Computed values

Compound & Space group & System & Theory & Remark & Result & measured \\
\hline
SnLuLa2N & P4/mmm & - & r²SCAN & - & D_calc 7.818 g/cm^3; mean nearest-neighbour distance 2.657 Å; unit-cell parameter a 5.184 Å; cell length c 4.628 Å; average distance from the Lu site to its 2 nearest neighbors 2.314 Å & - \\
Mn2Ba3O5 & Immm & - & r²SCAN & not the ground state & D_calc 6.084 g/cm^3; mean nearest-neighbour distance 2.190 Å; unit-cell parameter a 3.915 Å; lattice parameter b 3.981 Å; cell length c 21.08 Å; average distance from the Mn site to its 4 nearest neighbors 1.970 Å & - \\
CsAgCl2 & P4/nmm & - & HSE06 & - & D_calc 3.968 g/cm^3; mean nearest-neighbour distance 2.822 Å; unit-cell parameter a 5.109 Å; cell length c 9.994 Å; average distance from the Ag site to its 5 nearest neighbors 2.694 Å & - \\
Ta2TiWC3 & R3m & - & r²SCAN & - & D_calc 12.75 g/cm^3; mean nearest-neighbour distance 2.150 Å; unit-cell parameter a 3.083 Å; cell length c 29.90 Å; average distance from the Ti site to its 6 nearest neighbors 2.179 Å & - \\
W7Cr2V3 & Immm & - & r²SCAN & - & D_calc 14.80 g/cm^3; mean nearest-neighbour distance 2.628 Å; unit-cell parameter a 4.339 Å; lattice parameter b 6.142 Å; cell length c 13.00 Å; average distance from W to its 8 nearest neighbors 2.661 Å & - \\
Ni5Ta & P-62m & - & r²SCAN & - & D_calc 11.43 g/cm^3; mean nearest-neighbour distance 2.488 Å; unit-cell parameter a 4.430 Å; cell length c 4.055 Å; average distance from the Ta site to its 12 nearest neighbors 2.565 Å & - \\
AuAg2Pd9 & P-3m1 & - & r²SCAN & - & D_calc 12.26 g/cm^3; mean nearest-neighbour distance 2.792 Å; unit-cell parameter a 5.586 Å; cell length c 6.868 Å; average distance from Ag to its 12 nearest neighbors 2.797 Å; average distance from Au to its 12 nearest neighbors 2.796 Å & - \\
AlZnAuTi & F-43m & - & r²SCAN & - & D_calc 8.880 g/cm^3; mean nearest-neighbour distance 2.736 Å; unit-cell parameter a 6.318 Å; average distance from the Au site to its 8 nearest neighbors 2.736 Å & - \\
ZrSeS4 & P2/m & - & r2SCAN+D3(BJ) & - & D_calc 3.729 g/cm^3; mean nearest-neighbour distance 2.517 Å; unit-cell parameter a 5.796 Å; lattice parameter b 3.621 Å; cell length c 6.332 Å; lattice angle β of the conventional cell 90.11 degrees & - \\
rock-salt magnesium selenide & - & biaxially strained by -3% in the (001) plane & r²SCAN & - & D_calc 4.386 g/cm^3; mean nearest-neighbour distance 2.650 Å; minimum distance from Mg to its nearest neighbors 2.650 Å; longest Mg bond length in the first coordination shell 2.784 Å; out-of-plane strain normal to (001) 1.908 % & unstrained MgSe (halite type, Fm-3m): density 4.27 g/cm³ \\
ReV3 & P4/mmm & - & r²SCAN & - & D_calc 10.45 g/cm^3; mean nearest-neighbour distance 2.595 Å; unit-cell parameter a 2.992 Å; cell length c 6.019 Å; average distance from the Re site to its 8 nearest neighbors 2.599 Å & - \\
TaGe2 & I4/mmm & - & r²SCAN & - & D_calc 11.22 g/cm^3; mean nearest-neighbour distance 2.761 Å; unit-cell parameter a 3.378 Å; cell length c 8.459 Å; average distance from the Ta site to its 10 nearest neighbors 2.778 Å & TaGe2 (CrSi2 type, P6222): density 11.392 g/cm³ (X-ray density) \\
YBiCu2O4 & P-3m1 & 1 + 1 superlattice & HSE06 & - & D_calc 6.259 g/cm^3; mean nearest-neighbour distance 1.951 Å; unit-cell parameter a 3.597 Å; cell length c 11.57 Å; average distance from Y to its 6 nearest neighbors 2.302 Å; average distance from Bi to its 6 nearest neighbors 2.372 Å & - \\
ScSbTe & P4/nmm & - & r²SCAN & - & D_calc 5.896 g/cm^3; mean nearest-neighbour distance 2.945 Å; unit-cell parameter a 4.084 Å; cell length c 9.940 Å; average distance from the Te site to its 5 nearest neighbors 2.904 Å & - \\
SrZn4S5 & C2/m & - & r²SCAN & - & D_calc 4.488 g/cm^3; mean nearest-neighbour distance 2.505 Å; unit-cell parameter a 12.10 Å; lattice parameter b 3.687 Å; cell length c 9.522 Å; lattice angle β of the conventional cell 117.4 degrees & - \\
AlAu3In3As7 & R3m & - & PBEsol & - & D_calc 6.954 g/cm^3; mean nearest-neighbour distance 2.525 Å; unit-cell parameter a 4.175 Å; cell length c 70.57 Å; average distance from the Au site to its 4 nearest neighbors 2.498 Å & - \\